Computed values

* Pd2Al3 (P-3m1, trigonal), unsupported 1.9-nm-thick nanosheet with (10-10) faces, made, 16 atomic layers, both faces Al-terminated: PBEsol on rescaled r²SCAN geometries (remark: not checked against measurements) per-atom excess energy E_exc vs. bulk (0 K, extra atoms vs. Al metal) 0.155 eV atom⁻¹, surface energy per nominal area at 0 K (excess atoms referenced to Al metal) 1.49 J m⁻²
* low-density amorphous InGaZnO4 (5.24 g/cm³), Ga atom (with a share of the trapped electrons; neighbours O at 1.87, 1.89 and 1.92 Å; nearest metal Zn at 2.35 Å; 3.46 Å from the defect) at interstitial H (charge -1; as a hydroxyl; nearest metals Zn at 2.6 Å, In at 2.7 Å, Ga at 3.4 Å, Ga at 3.5 Å and Zn at 3.6 Å): HSE06 ΔSCF on r²SCAN geometries (remark: not checked against measurements; a learned potential made the glass; metals trap two of the electrons, and in HSE06 such forms are almost never as stable as charge +1; includes a lasting rearrangement of the glass; without the cell's charged background, about 0.2 eV higher per unit of positive charge) XPS chemical shift ΔEb of the Ga 2p level relative to its mean in the defect-free film -0.47 eV
* SiH2I2 adsorbed on Si-terminated TaSi2(10-12) precovered with 11.8 Si per nm², 1.53 nm² cell: r²SCAN+rVV10//rev-vdW-DF2 (remark: the same calculation in rev-vdW-DF2 missed its lab check on clean surfaces; an adsorbed state may be short-lived; it may split as it lands; it binds differently on the clean surface) change in adsorption energy relative to the clean surface (positive = weaker binding) 0.47 eV
* CuAl2 (I4/mcm), C16 structure, in shear on (110) along [001], other stresses relaxed: RPBE (remark: past the first instability in r2SCAN) Cauchy shear stress at 24.5% shear strain 6.63 GPa, Cauchy shear stress at 25.4% shear strain 6.64 GPa, Cauchy shear stress at 26.2% shear strain 6.66 GPa, Cauchy shear stress at 28% shear strain 6.81 GPa, Cauchy shear stress at 31.5% shear strain 7.21 GPa, Cauchy shear stress at 33.8% shear strain 7.29 GPa